Computed values

r2SCAN+U gives CrWO3 [R-3] a strain at the best match to Ni(111) that keeps its symmetry of 3.7 %, a smallest cell that fits Ni(111) within 2% of 141 Å², a strain at the best simple match to Ni(111) that keeps its symmetry of 3.7 % and a strain at the best simple match to Ni(111) of 3.7 %.

r2SCAN+U predicts that iron fluoride (FeF3) [R32] has a strain at the best match to Ni(111) that keeps its symmetry of 0.2 %, a smallest cell that fits Ni(111) within 2% of 21 Å² and a strain at the best simple match to Ni(111) of 0.2 %.

r2SCAN+U predicts that Cr3WO6 [R-3] has a strain at the best match to Ni(111) that keeps its symmetry of 1.3 %, a smallest cell that fits Ni(111) within 2% of 21 Å², a strain at the best simple match to Ni(111) that keeps its symmetry of 1.3 % and a strain at the best simple match to Ni(111) of 1.3 %.